With r²SCANh, we obtain for SrBa2TeO6 in R-3 a theoretical Eg (direct) of 5.41 eV, a mass per unit volume of 6.16 g cm⁻³ and a formation energy with respect to competing phases of -46 meV per atom.
Calculations on Y10Ga3Bi3 in P-62m with r2SCAN meta-GGA yield an atomic volume of 28 Å^3/atom.
Calculations on the (100) facet of MgSc3N in Pm-3m with r2SCAN meta-GGA yield a γ_surf of 1.3 J m⁻².
Calculations on Bi2ZnTi4 in I4/mcm (wavelength: 555, thickness: 200) with PBEsol, from the optical spectrum yield a plasma frequency of the conduction electrons of 2.05 eV.
With r2SCAN meta-GGA, we obtain for Zr4InTe8 in P-3m1 a bulk modulus K of 18 GPa.
Calculations on WZnSrBaO6 in F-43m with HSE06 hybrid DFT yield a magnetic moment per atom of 0.0 μB/atom.
Calculations on RbNa2CrO4 in I-42m with derived from displacements and Berry phases for the dielectric response (r²SCAN+U) yield an average frequency of the IR-active modes of 163 cm^-1.
Calculations on fresnoite-type V3Rb2O8 with HSE06, on the structure from r²SCAN+U, of the electrons alone, at long wavelengths yield a double refraction of 0.198 and a refractive index of 1.762.